Relaxed structures from a DFT study of these cases:
- a 2-atom Sn cluster on monolayer WS2
- a single Sn adatom on monolayer WS2
- a 3-atom Sn cluster on monolayer WS2
- a 4-atom Sn cluster on monolayer WS2
- a 5-atom Sn cluster on monolayer WS2
- a 6-atom Sn cluster on monolayer WS2

They can include metastable forms and reference structures, such as a clean host or a free molecule. Learned potentials proposed many of the starting structures, and made any amorphous part.

A slab (S32Sn4W16), relaxed in r2SCAN+rVV10:
52
Lattice="12.6804 0 0 6.3402 10.9816 0 0 0 21.6" pbc="T T F"
S 1.587 0.914 2.006
S 4.754 0.916 2.004
S 7.922 0.919 1.995
S 11.097 0.916 1.997
S 3.172 3.66 2.002
S 6.339 3.66 2
S 9.509 3.661 1.998
S 12.681 3.659 1.997
S 4.756 6.405 1.999
S 7.925 6.407 1.999
S 11.09 6.407 1.995
S 14.268 6.407 1.993
S 15.85 9.148 1.993
S 6.342 9.15 2.002
S 9.51 9.152 2.003
S 12.682 9.15 2.008
W -0.002 -0.001 3.565
W 6.342 0.009 3.564
W 9.507 0.003 3.553
W 1.585 2.747 3.565
W 4.757 2.746 3.566
W 7.925 2.747 3.561
W 11.094 2.746 3.56
W 3.171 5.49 3.562
W 6.342 5.489 3.561
W 9.508 5.49 3.561
W 12.677 5.492 3.553
W 4.756 8.236 3.561
W 7.925 8.235 3.565
W 11.088 8.23 3.564
W 14.274 8.231 3.563
W 9.512 10.98 3.57
S 1.583 0.916 5.128
S 4.756 0.917 5.133
S 7.93 0.92 5.128
S 11.091 0.916 5.125
S 3.17 3.661 5.131
S 6.343 3.662 5.129
S 9.51 3.661 5.124
S 12.677 3.663 5.125
S 4.758 6.405 5.127
S 7.925 6.403 5.128
S 11.093 6.4 5.128
S 14.262 6.397 5.113
S 9.508 9.149 5.133
S 12.683 9.149 5.117
S 6.34 9.151 5.13
S 15.856 9.159 5.112
Sn 12.491 9.255 7.981
Sn 13.856 6.753 8.329
Sn 15.34 9.339 8.323
Sn 16.619 6.887 8.844

A slab (S32Sn4W16), relaxed in r2SCAN+rVV10:
52
Lattice="12.6804 0 0 6.3402 10.9816 0 0 0 21.6" pbc="T T F"
S 1.587 0.915 1.999
S 4.756 0.915 2.007
S 7.924 0.915 2.002
S 11.094 0.917 1.995
S 3.17 3.659 1.999
S 6.34 3.66 2.002
S 9.51 3.66 1.996
S 12.681 3.66 1.997
S 4.756 6.409 1.997
S 7.924 6.407 1.997
S 11.096 6.406 1.996
S 14.263 6.406 1.995
S 6.338 9.149 1.996
S 15.853 9.149 2.01
S 9.511 9.152 2.002
S 12.68 9.152 2.002
W 9.512 0.009 3.563
W 12.678 0.002 3.556
W 4.756 2.747 3.566
W 7.927 2.746 3.563
W 11.095 2.747 3.558
W 14.264 2.746 3.562
W 6.341 5.49 3.562
W 9.511 5.49 3.556
W 12.679 5.49 3.558
W 15.848 5.492 3.557
W 4.764 8.231 3.568
W 7.926 8.236 3.561
W 11.095 8.234 3.563
W 14.258 8.23 3.563
W 9.509 10.98 3.567
W 12.682 10.98 3.569
S 1.581 0.916 5.128
S 4.754 0.916 5.129
S 7.926 0.919 5.131
S 11.098 0.921 5.127
S 3.167 3.663 5.128
S 6.343 3.66 5.131
S 9.514 3.663 5.123
S 12.679 3.662 5.123
S 4.753 6.396 5.119
S 7.93 6.404 5.126
S 11.095 6.402 5.123
S 14.261 6.4 5.127
S 9.511 9.149 5.131
S 12.677 9.149 5.131
S 6.348 9.158 5.118
S 15.85 9.152 5.116
Sn 15.554 9.32 7.936
Sn 4.227 6.823 8.36
Sn 5.712 9.405 8.359
Sn 6.966 6.965 8.97

A slab (S32Sn4W16), relaxed in r2SCAN+rVV10:
52
Lattice="12.6804 0 0 6.3402 10.9816 0 0 0 21.6" pbc="T T F"
S 1.586 0.915 1.999
S 4.756 0.916 2.002
S 7.925 0.915 2.001
S 11.094 0.915 1.999
S 3.171 3.662 2.001
S 6.34 3.659 2
S 9.509 3.66 2
S 12.679 3.659 1.997
S 4.755 6.405 1.996
S 7.926 6.405 1.998
S 11.094 6.407 1.999
S 14.267 6.406 2
S 6.341 9.152 1.997
S 9.512 9.152 2
S 12.681 9.152 2.001
S 15.848 9.152 1.999
W 0 0.001 3.561
W 3.17 0.001 3.564
W 6.341 0 3.565
W 9.51 0.001 3.563
W 4.755 2.746 3.565
W 7.925 2.745 3.564
W 11.094 2.745 3.562
W 14.265 2.746 3.56
W 3.173 5.491 3.565
W 6.341 5.491 3.56
W 9.51 5.49 3.562
W 12.678 5.489 3.558
W 4.756 8.236 3.557
W 7.925 8.236 3.561
W 11.097 8.236 3.563
W 14.266 8.236 3.565
S 1.584 0.916 5.125
S 4.755 0.915 5.128
S 7.926 0.915 5.128
S 11.096 0.915 5.125
S 3.168 3.659 5.127
S 6.34 3.662 5.128
S 9.51 3.66 5.126
S 12.68 3.66 5.125
S 4.761 6.41 5.12
S 7.925 6.406 5.125
S 11.096 6.405 5.126
S 14.262 6.403 5.122
S 6.34 9.151 5.123
S 9.51 9.151 5.125
S 12.681 9.15 5.129
S 15.854 9.15 5.126
Sn 14.68 7.604 8.382
Sn 3.676 5.315 8.469
Sn 15.123 6.445 10.929
Sn 4.131 4.192 11.024

A slab (S32Sn4W16), relaxed in PBEsol:
52
Lattice="12.5852 0 0 6.2926 10.8991 0 0 0 21.4378" pbc="T T F"
S 1.575 0.907 1.974
S 4.718 0.908 1.97
S 7.864 0.911 1.962
S 11.013 0.908 1.966
S 3.147 3.635 1.972
S 6.291 3.634 1.965
S 9.438 3.633 1.963
S 12.586 3.632 1.966
S 4.718 6.359 1.971
S 7.865 6.359 1.965
S 11.008 6.358 1.962
S 14.162 6.361 1.967
S 6.291 9.081 1.972
S 9.438 9.084 1.97
S 12.591 9.079 1.979
S 15.73 9.077 1.967
W 6.294 0.01 3.535
W 9.436 0.003 3.528
W 1.573 2.727 3.538
W 4.721 2.725 3.536
W 7.865 2.727 3.53
W 11.011 2.726 3.532
W 3.147 5.449 3.54
W 6.295 5.448 3.532
W 9.437 5.449 3.53
W 12.581 5.451 3.528
W 4.72 8.174 3.54
W 7.866 8.173 3.537
W 11.004 8.168 3.535
W 14.167 8.169 3.544
W 6.291 10.898 3.538
W 9.441 10.898 3.541
S 1.571 0.909 5.104
S 4.721 0.911 5.109
S 7.869 0.915 5.105
S 11.008 0.911 5.102
S 3.148 3.63 5.109
S 6.297 3.634 5.102
S 9.437 3.634 5.098
S 12.581 3.635 5.102
S 14.152 6.348 5.099
S 4.725 6.355 5.11
S 7.867 6.354 5.102
S 11.008 6.352 5.105
S 6.296 9.083 5.109
S 9.437 9.08 5.109
S 12.584 9.083 5.094
S 15.737 9.093 5.099
Sn 12.365 9.209 7.872
Sn 13.728 6.703 8.204
Sn 15.217 9.289 8.202
Sn 16.467 6.848 8.822

A slab (S32Sn4W16), relaxed in rev-vdW-DF2:
52
Lattice="12.6932 0 0 6.3466 10.9926 0 0 0 21.6218" pbc="T T F"
S 1.588 0.915 1.998
S 4.759 0.916 1.995
S 7.931 0.92 1.985
S 11.109 0.917 1.988
S 3.174 3.664 1.993
S 6.346 3.664 1.989
S 9.519 3.665 1.988
S 12.694 3.662 1.988
S 4.76 6.412 1.99
S 7.933 6.413 1.989
S 11.102 6.413 1.985
S 14.281 6.415 1.984
S 6.347 9.16 1.993
S 9.52 9.161 1.995
S 12.696 9.159 1.998
S 15.865 9.158 1.984
W 6.349 0.007 3.568
W 9.517 0.004 3.557
W 1.587 2.75 3.569
W 4.761 2.749 3.569
W 7.933 2.75 3.563
W 11.105 2.749 3.564
W 3.173 5.495 3.565
W 6.35 5.494 3.562
W 9.518 5.495 3.563
W 12.689 5.497 3.557
W 4.761 8.246 3.565
W 7.933 8.243 3.569
W 11.102 8.239 3.567
W 14.286 8.241 3.569
W 6.345 10.992 3.569
W 9.522 10.992 3.573
S 1.585 0.917 5.145
S 4.761 0.919 5.149
S 7.937 0.921 5.144
S 11.103 0.918 5.143
S 3.174 3.663 5.149
S 6.35 3.666 5.144
S 9.519 3.665 5.14
S 12.69 3.667 5.143
S 4.762 6.411 5.142
S 7.934 6.408 5.144
S 11.104 6.407 5.144
S 14.276 6.403 5.129
S 6.348 9.16 5.149
S 9.518 9.158 5.149
S 12.694 9.16 5.136
S 15.872 9.169 5.129
Sn 12.624 9.194 8.139
Sn 14.005 6.658 8.326
Sn 15.511 9.277 8.328
Sn 4.157 6.765 8.62

A slab (S32Sn4W16), relaxed in PBEsol:
52
Lattice="12.5852 0 0 6.2926 10.8991 0 0 0 21.4378" pbc="T T F"
S 1.573 0.913 1.978
S 4.718 0.906 1.967
S 7.867 0.907 1.966
S 11.012 0.905 1.968
S 3.142 3.628 1.965
S 6.293 3.632 1.965
S 9.439 3.634 1.965
S 12.589 3.629 1.965
S 4.723 6.358 1.966
S 7.867 6.36 1.972
S 11.008 6.357 1.966
S 14.158 6.358 1.971
S 6.295 9.086 1.973
S 9.437 9.086 1.973
S 12.585 9.082 1.964
S 15.731 9.085 1.965
W 3.148 0.003 3.541
W 12.584 0.003 3.542
W 4.723 2.723 3.529
W 7.866 2.724 3.533
W 11.009 2.722 3.529
W 14.158 2.728 3.547
W 3.156 5.446 3.531
W 6.292 5.448 3.536
W 9.439 5.449 3.538
W 12.575 5.446 3.532
W 7.866 8.175 3.541
W 11.014 8.174 3.534
W 14.159 8.185 3.531
W 17.302 8.174 3.534
W 12.586 10.897 3.532
W 15.73 10.897 3.535
S 1.573 0.906 5.119
S 4.726 0.908 5.104
S 7.864 0.908 5.1
S 11.007 0.909 5.106
S 3.156 3.638 5.096
S 6.295 3.63 5.103
S 9.437 3.629 5.104
S 12.576 3.638 5.096
S 4.722 6.359 5.109
S 7.865 6.356 5.104
S 11.01 6.359 5.109
S 14.158 6.356 5.083
S 6.289 9.081 5.106
S 9.443 9.082 5.106
S 12.586 9.085 5.105
S 15.731 9.083 5.107
Sn 14.202 6.588 7.861
Sn 3.102 4.146 8.227
Sn 12.697 4.172 8.262
Sn 1.597 1.934 9.062

A slab (S32Sn4W16), relaxed in rev-vdW-DF2:
52
Lattice="12.6932 0 0 6.3466 10.9926 0 0 0 21.6218" pbc="T T F"
S 1.587 0.919 1.999
S 4.761 0.912 1.989
S 7.932 0.913 1.988
S 11.107 0.912 1.988
S 3.171 3.664 1.983
S 6.347 3.665 1.985
S 9.52 3.666 1.986
S 12.696 3.662 1.984
S 4.761 6.414 1.989
S 7.934 6.415 1.995
S 11.104 6.414 1.991
S 14.281 6.412 1.992
S 6.348 9.163 1.997
S 9.519 9.162 1.998
S 12.693 9.161 1.99
S 15.866 9.16 1.988
W 3.176 0.003 3.572
W 12.69 0.003 3.571
W 4.763 2.746 3.556
W 7.933 2.747 3.56
W 11.103 2.745 3.556
W 14.28 2.752 3.571
W 3.182 5.494 3.563
W 6.346 5.495 3.566
W 9.52 5.495 3.567
W 12.686 5.493 3.563
W 7.933 8.245 3.574
W 11.109 8.245 3.57
W 17.451 8.245 3.568
W 14.28 8.253 3.564
W 12.695 10.992 3.565
W 15.865 10.991 3.563
S 4.765 0.918 5.145
S 7.934 0.917 5.14
S 11.1 0.917 5.144
S 3.183 3.665 5.125
S 6.349 3.66 5.141
S 9.518 3.659 5.141
S 12.684 3.665 5.129
S 4.765 6.413 5.149
S 7.933 6.409 5.144
S 11.104 6.412 5.149
S 14.279 6.41 5.128
S 6.343 9.161 5.148
S 9.522 9.161 5.148
S 12.695 9.163 5.147
S 15.866 9.164 5.146
S 1.587 0.916 5.155
Sn 14.277 6.49 8.057
Sn 12.875 3.968 8.339
Sn 3.207 4.072 8.269
Sn 1.761 1.641 8.725

A slab (S32Sn5W16), relaxed in r2SCAN+rVV10:
53
Lattice="12.6804 0 0 6.3402 10.9816 0 0 0 21.6" pbc="T T F"
S 1.584 0.913 2.001
S 4.762 0.917 2.006
S 7.923 0.915 2.019
S 11.091 0.911 2.008
S 3.177 3.657 2.003
S 6.339 3.654 2.002
S 9.508 3.654 2.011
S 12.685 3.65 1.989
S 4.753 6.407 1.999
S 7.915 6.407 1.991
S 11.104 6.407 1.964
S 14.276 6.41 1.99
S 6.33 9.157 2
S 9.51 9.159 1.993
S 12.685 9.158 2.01
S 15.851 9.157 2.011
W 9.519 5.503 3.54
W 12.684 5.488 3.535
W 11.092 8.225 3.549
W 3.172 0.008 3.561
W 6.335 0.003 3.58
W 9.509 0.001 3.58
W 12.678 0.001 3.568
W 1.588 2.744 3.56
W 4.757 2.744 3.571
W 7.914 2.747 3.577
W 11.105 2.739 3.562
W 3.171 5.489 3.562
W 6.332 5.482 3.559
W 4.754 8.235 3.57
W 7.915 8.243 3.55
W 14.27 8.23 3.566
S 1.586 0.917 5.13
S 4.749 0.916 5.141
S 7.924 0.918 5.146
S 11.099 0.919 5.137
S 3.168 3.662 5.127
S 6.338 3.666 5.142
S 9.515 3.683 5.123
S 12.686 3.667 5.121
S 4.755 6.403 5.13
S 7.927 6.404 5.097
S 11.106 6.397 5.08
S 14.26 6.398 5.123
S 9.51 9.15 5.104
S 12.671 9.136 5.132
S 15.85 9.147 5.136
S 6.341 9.151 5.134
Sn 9.288 3.934 7.899
Sn 7.686 6.475 7.904
Sn 9.332 9.052 8.046
Sn 12.265 8.694 8.093
Sn 10.696 6.377 8.405

A slab (S32Sn5W16), relaxed in r2SCAN+rVV10:
53
Lattice="12.6804 0 0 6.3402 10.9816 0 0 0 21.6" pbc="T T F"
S 1.586 0.907 1.995
S 4.756 0.918 2.005
S 7.924 0.917 2.006
S 11.093 0.905 1.995
S 3.179 3.662 2.001
S 6.342 3.66 2.011
S 9.503 3.66 2.001
S 12.681 3.66 1.975
S 4.76 6.406 2.006
S 7.919 6.406 2.003
S 11.095 6.41 1.997
S 14.269 6.41 1.996
S 6.34 9.146 2.009
S 9.506 9.153 1.999
S 12.683 9.162 1.998
S 15.855 9.153 2.004
W 11.101 2.741 3.543
W 14.26 2.742 3.543
W 3.171 -0.001 3.565
W 6.34 0.004 3.569
W 9.508 0.002 3.568
W 4.758 2.742 3.57
W 7.922 2.739 3.571
W 3.172 5.494 3.562
W 6.34 5.489 3.574
W 9.503 5.494 3.557
W 12.682 5.481 3.553
W 4.752 8.233 3.571
W 7.927 8.233 3.569
W 11.094 8.248 3.554
W 14.265 8.244 3.558
W 6.338 10.978 3.564
S 1.584 0.917 5.123
S 4.752 0.915 5.135
S 7.927 0.914 5.137
S 11.097 0.919 5.126
S 12.681 3.649 5.092
S 3.156 3.663 5.12
S 6.341 3.659 5.14
S 9.527 3.666 5.119
S 4.753 6.403 5.139
S 7.929 6.403 5.138
S 11.093 6.409 5.103
S 14.267 6.407 5.113
S 6.341 9.15 5.129
S 9.513 9.152 5.132
S 12.68 9.153 5.126
S 15.848 9.153 5.133
Sn 2.674 3.781 8.022
Sn 9.748 3.831 7.967
Sn 11.077 6.506 8.011
Sn 14.102 6.466 8.116
Sn 12.554 3.917 8.502

A slab (S32Sn5W16), relaxed in r2SCAN+rVV10:
53
Lattice="12.6804 0 0 6.3402 10.9816 0 0 0 21.6" pbc="T T F"
S 1.579 0.914 2.009
S 4.755 0.921 1.961
S 7.932 0.915 2.008
S 11.095 0.913 2.016
S 3.163 3.669 1.988
S 6.347 3.669 1.99
S 9.516 3.659 2.009
S 12.675 3.659 2.009
S 4.755 6.411 2.003
S 7.924 6.404 2
S 11.095 6.396 2.001
S 14.266 6.404 2
S 9.508 9.145 1.99
S 12.682 9.145 1.991
S 6.332 9.153 2.001
S 15.858 9.153 2.002
W 3.187 0.003 3.545
W 6.325 0.005 3.544
W 4.754 2.747 3.535
W 11.095 2.743 3.579
W 7.924 2.754 3.564
W 14.269 2.755 3.563
W 3.171 5.492 3.562
W 6.339 5.493 3.563
W 9.51 5.491 3.569
W 12.681 5.492 3.57
W 4.755 8.237 3.571
W 7.915 8.236 3.556
W 11.094 8.226 3.554
W 14.275 8.236 3.557
W 6.337 10.972 3.576
W 15.853 10.972 3.576
S 1.604 0.912 5.131
S 4.756 0.926 5.082
S 7.908 0.911 5.131
S 11.096 0.91 5.146
S 3.178 3.659 5.126
S 6.332 3.66 5.125
S 9.506 3.662 5.137
S 12.686 3.662 5.137
S 4.755 6.404 5.129
S 7.921 6.41 5.13
S 11.096 6.406 5.136
S 14.269 6.409 5.131
S 6.343 9.145 5.142
S 15.848 9.145 5.143
S 9.509 9.154 5.104
S 12.68 9.155 5.104
Sn 1.937 0.785 7.948
Sn 7.596 0.712 7.972
Sn 12.605 9.019 7.955
Sn 9.553 9.062 8.011
Sn 4.766 0.654 8.344

A slab (S32Sn5W16), relaxed in r2SCAN+rVV10:
53
Lattice="12.6804 0 0 6.3402 10.9816 0 0 0 21.6" pbc="T T F"
S 1.584 0.914 2
S 4.762 0.918 2.006
S 7.922 0.915 2.018
S 11.09 0.911 2.007
S 12.684 3.65 1.989
S 3.176 3.658 2.003
S 6.339 3.654 2.002
S 9.507 3.654 2.008
S 4.753 6.407 1.998
S 7.916 6.406 1.992
S 11.103 6.406 1.962
S 14.276 6.409 1.989
S 6.33 9.157 1.998
S 9.509 9.159 1.991
S 12.683 9.157 2.01
S 15.85 9.156 2.009
W 9.522 5.502 3.541
W 12.684 5.489 3.534
W 11.09 8.224 3.548
W 0 0 3.568
W 3.174 0.007 3.56
W 6.334 0.005 3.58
W 9.509 0.002 3.579
W 1.588 2.745 3.561
W 4.758 2.746 3.571
W 7.916 2.748 3.577
W 11.104 2.742 3.563
W 3.172 5.489 3.561
W 6.333 5.481 3.559
W 4.755 8.235 3.568
W 7.917 8.245 3.55
W 14.271 8.23 3.565
S 1.587 0.917 5.13
S 4.748 0.916 5.144
S 7.923 0.918 5.146
S 11.099 0.918 5.137
S 3.167 3.662 5.128
S 6.337 3.666 5.144
S 9.514 3.682 5.128
S 12.686 3.667 5.122
S 4.755 6.402 5.131
S 7.93 6.405 5.1
S 11.106 6.397 5.082
S 14.261 6.398 5.125
S 9.511 9.149 5.108
S 12.67 9.136 5.134
S 15.85 9.147 5.137
S 6.341 9.151 5.133
Sn 9.32 3.979 7.932
Sn 7.719 6.511 7.88
Sn 12.286 8.778 8.031
Sn 9.338 9.102 8.034
Sn 10.717 6.442 8.415

A slab (S32Sn5W16), relaxed in r2SCAN+rVV10:
53
Lattice="12.6804 0 0 6.3402 10.9816 0 0 0 21.6" pbc="T T F"
S 1.586 0.913 2.002
S 4.752 0.913 2.003
S 7.925 0.914 2.002
S 11.095 0.914 2.003
S 3.17 3.659 1.999
S 6.339 3.661 2.002
S 9.508 3.659 1.997
S 12.681 3.655 1.992
S 4.757 6.408 2.003
S 7.924 6.407 2.003
S 11.092 6.409 1.991
S 14.272 6.409 1.99
S 6.34 9.151 2.007
S 9.509 9.154 2.002
S 12.68 9.152 1.999
S 15.853 9.152 2.003
W 12.686 5.494 3.543
W 0.001 0.002 3.567
W 3.17 0 3.567
W 6.339 0 3.563
W 9.51 -0.001 3.566
W 1.587 2.744 3.562
W 4.755 2.745 3.563
W 7.924 2.744 3.562
W 11.092 2.745 3.561
W 3.17 5.491 3.56
W 6.34 5.49 3.565
W 9.509 5.488 3.559
W 4.755 8.236 3.568
W 7.928 8.236 3.567
W 11.095 8.239 3.561
W 14.265 8.236 3.56
S 1.584 0.919 5.131
S 4.757 0.916 5.129
S 7.924 0.914 5.126
S 11.095 0.917 5.13
S 3.17 3.662 5.127
S 6.339 3.659 5.126
S 9.507 3.659 5.126
S 12.679 3.671 5.107
S 4.754 6.403 5.128
S 7.928 6.404 5.13
S 11.104 6.4 5.106
S 14.264 6.405 5.12
S 9.513 9.149 5.131
S 6.342 9.152 5.13
S 12.681 9.15 5.126
S 15.847 9.15 5.129
Sn 12.832 3.344 8.104
Sn 10.921 6.742 8.094
Sn 10.345 4.186 9.169
Sn 13.368 5.885 9.227
Sn 11.821 5.018 11.426

A slab (S32Sn5W16), relaxed in r2SCAN+rVV10:
53
Lattice="12.6804 0 0 6.3402 10.9816 0 0 0 21.6" pbc="T T F"
S 1.586 0.916 2.003
S 4.755 0.915 2.002
S 7.925 0.916 2.001
S 11.097 0.916 2
S 3.17 3.657 1.999
S 6.341 3.66 2.002
S 9.51 3.66 2.001
S 12.68 3.66 2
S 4.757 6.405 1.995
S 7.926 6.406 2
S 11.094 6.406 1.999
S 14.264 6.405 1.997
S 6.341 9.152 2
S 9.511 9.152 2.003
S 12.678 9.153 1.998
S 15.851 9.153 1.994
W -0.001 0 3.564
W 3.17 0 3.566
W 6.34 0 3.563
W 9.511 0.001 3.56
W 1.585 2.747 3.564
W 4.755 2.745 3.564
W 7.925 2.745 3.565
W 11.095 2.746 3.564
W 3.173 5.489 3.556
W 6.341 5.491 3.562
W 9.51 5.49 3.563
W 12.677 5.49 3.561
W 4.754 8.235 3.558
W 7.925 8.235 3.564
W 11.097 8.235 3.563
W 14.265 8.239 3.557
S 1.584 0.916 5.127
S 4.756 0.915 5.128
S 7.926 0.914 5.127
S 11.095 0.915 5.127
S 3.171 3.663 5.127
S 6.34 3.661 5.127
S 9.51 3.661 5.128
S 12.68 3.663 5.128
S 4.753 6.406 5.122
S 7.925 6.405 5.127
S 11.096 6.405 5.126
S 14.268 6.407 5.116
S 6.337 9.15 5.126
S 9.511 9.15 5.127
S 12.682 9.152 5.127
S 15.851 9.151 5.12
Sn 13.426 6.102 8.059
Sn 16.775 7.788 8.201
Sn 14.224 8.601 9.08
Sn 15.801 5.45 9.425
Sn 14.839 7.18 11.431

A slab (S32Sn5W16), relaxed in PBEsol:
53
Lattice="12.5852 0 0 6.2926 10.8991 0 0 0 21.4378" pbc="T T F"
S 11.018 6.358 1.936
S 1.574 0.909 1.966
S 4.727 0.912 1.971
S 7.861 0.908 1.985
S 11.008 0.906 1.975
S 3.153 3.63 1.97
S 6.292 3.624 1.966
S 9.435 3.628 1.976
S 12.587 3.623 1.958
S 4.718 6.359 1.965
S 7.859 6.358 1.959
S 14.167 6.361 1.959
S 6.284 9.088 1.965
S 9.44 9.088 1.959
S 12.585 9.088 1.981
S 15.73 9.087 1.977
W 0 0 3.538
W 3.151 0.006 3.532
W 1.576 2.724 3.533
W 4.723 2.725 3.542
W 7.856 2.728 3.549
W 11.019 2.721 3.537
W 3.148 5.449 3.533
W 6.286 5.439 3.529
W 12.587 5.449 3.511
W 9.45 5.46 3.519
W 4.72 8.173 3.539
W 7.859 8.183 3.522
W 11.006 8.161 3.528
W 14.162 8.169 3.539
W 6.285 0.004 3.553
W 9.438 0.002 3.55
S 1.577 0.91 5.106
S 4.711 0.911 5.121
S 7.863 0.912 5.122
S 11.018 0.91 5.112
S 3.145 3.635 5.104
S 6.291 3.64 5.123
S 12.591 3.639 5.101
S 9.438 3.65 5.109
S 11.021 6.349 5.074
S 4.721 6.353 5.107
S 7.867 6.355 5.077
S 14.155 6.35 5.103
S 6.294 9.081 5.11
S 9.439 9.082 5.089
S 12.575 9.07 5.117
S 15.732 9.077 5.112
Sn 7.607 6.504 7.813
Sn 9.174 3.96 7.87
Sn 12.192 8.736 7.939
Sn 9.245 9.071 7.96
Sn 10.611 6.404 8.32

A slab (S32Sn5W16), relaxed in rev-vdW-DF2:
53
Lattice="12.6932 0 0 6.3466 10.9926 0 0 0 21.6218" pbc="T T F"
S 1.587 0.914 1.989
S 4.765 0.918 1.993
S 7.929 0.913 2.004
S 11.103 0.916 1.998
S 3.179 3.662 1.99
S 6.343 3.661 1.989
S 9.521 3.659 1.999
S 12.693 3.655 1.981
S 4.761 6.412 1.99
S 7.923 6.41 1.983
S 11.112 6.413 1.959
S 14.288 6.416 1.98
S 6.336 9.166 1.987
S 9.522 9.168 1.981
S 12.694 9.165 2.002
S 15.866 9.164 1.998
W 9.53 5.507 3.55
W 12.696 5.496 3.542
W 0 0 3.57
W 3.178 0.007 3.564
W 6.34 0.006 3.582
W 9.519 0.001 3.579
W 1.59 2.748 3.561
W 4.762 2.748 3.57
W 11.115 2.743 3.571
W 7.922 2.751 3.574
W 3.174 5.495 3.563
W 6.34 5.486 3.566
W 4.761 8.243 3.571
W 11.1 8.232 3.558
W 14.286 8.238 3.569
W 7.926 8.253 3.551
S 1.588 0.921 5.146
S 3.171 3.665 5.143
S 9.517 3.68 5.144
S 12.703 3.67 5.141
S 4.756 6.409 5.148
S 7.938 6.414 5.119
S 11.115 6.403 5.109
S 14.278 6.404 5.143
S 12.685 9.15 5.15
S 6.348 9.16 5.148
S 9.518 9.158 5.127
S 4.754 0.92 5.159
S 7.932 0.921 5.16
S 11.11 0.915 5.154
S 6.345 3.665 5.16
S 15.867 9.157 5.153
Sn 7.697 6.543 7.939
Sn 9.304 3.972 7.979
Sn 12.336 8.823 8.049
Sn 9.347 9.156 8.087
Sn 10.743 6.455 8.43

A slab (S32Sn5W16), relaxed in PBEsol:
53
Lattice="12.5852 0 0 6.2926 10.8991 0 0 0 21.4378" pbc="T T F"
S 1.573 0.908 1.971
S 4.719 0.908 1.969
S 7.865 0.91 1.969
S 11.014 0.909 1.968
S 3.147 3.629 1.966
S 6.293 3.631 1.969
S 9.437 3.632 1.968
S 12.585 3.636 1.968
S 4.721 6.36 1.966
S 7.866 6.359 1.968
S 11.014 6.357 1.968
S 14.154 6.355 1.967
S 6.291 9.081 1.97
S 9.438 9.083 1.971
S 12.583 9.085 1.967
S 15.735 9.082 1.965
W -0.001 0 3.537
W 3.147 0 3.538
W 6.293 0.001 3.536
W 9.44 0 3.533
W 4.72 2.725 3.536
W 7.866 2.725 3.538
W 11.012 2.727 3.534
W 14.158 2.727 3.536
W 3.148 5.448 3.529
W 6.293 5.45 3.534
W 9.44 5.449 3.534
W 12.582 5.449 3.538
W 4.718 8.173 3.538
W 7.865 8.173 3.537
W 11.014 8.173 3.535
W 14.158 8.177 3.53
S 1.572 0.909 5.103
S 4.72 0.908 5.104
S 7.867 0.907 5.103
S 11.011 0.91 5.102
S 3.147 3.635 5.103
S 6.292 3.634 5.103
S 9.44 3.634 5.103
S 12.585 3.634 5.107
S 4.716 6.356 5.105
S 7.867 6.355 5.103
S 11.012 6.358 5.107
S 14.162 6.361 5.099
S 6.29 9.082 5.107
S 9.44 9.081 5.103
S 12.588 9.082 5.105
S 15.729 9.081 5.104
Sn 13.261 6.007 7.949
Sn 16.554 7.695 8.022
Sn 14.036 8.499 9.012
Sn 15.654 5.343 9.286
Sn 14.711 7.045 11.324

A slab (S32Sn5W16), relaxed in rev-vdW-DF2:
53
Lattice="12.6932 0 0 6.3466 10.9926 0 0 0 21.6218" pbc="T T F"
S 1.588 0.916 1.993
S 4.761 0.916 1.994
S 7.93 0.919 1.993
S 11.108 0.918 1.99
S 3.174 3.661 1.989
S 6.348 3.661 1.993
S 9.518 3.663 1.993
S 12.693 3.664 1.99
S 4.761 6.413 1.986
S 7.935 6.412 1.991
S 11.105 6.411 1.989
S 14.277 6.41 1.986
S 6.346 9.16 1.991
S 9.519 9.162 1.993
S 12.691 9.165 1.989
S 15.869 9.16 1.985
W -0.001 0 3.566
W 3.174 0 3.569
W 6.347 0 3.569
W 9.521 0.001 3.561
W 1.587 2.75 3.567
W 4.76 2.748 3.569
W 7.933 2.748 3.571
W 11.106 2.749 3.567
W 3.175 5.495 3.559
W 6.348 5.496 3.563
W 9.52 5.495 3.567
W 12.69 5.495 3.564
W 4.759 8.244 3.565
W 7.933 8.243 3.567
W 11.108 8.243 3.564
W 14.28 8.247 3.559
S 1.585 0.917 5.143
S 4.759 0.916 5.146
S 7.936 0.913 5.144
S 11.105 0.915 5.142
S 3.173 3.666 5.144
S 6.345 3.667 5.145
S 9.521 3.664 5.145
S 12.693 3.666 5.144
S 4.758 6.411 5.138
S 7.932 6.412 5.143
S 11.107 6.413 5.142
S 14.282 6.414 5.132
S 6.346 9.16 5.143
S 9.521 9.158 5.143
S 12.695 9.158 5.143
S 15.864 9.161 5.137
Sn 13.391 6.045 8.068
Sn 16.771 7.786 8.167
Sn 14.195 8.576 9.1
Sn 3.138 5.391 9.385
Sn 14.864 7.107 11.447
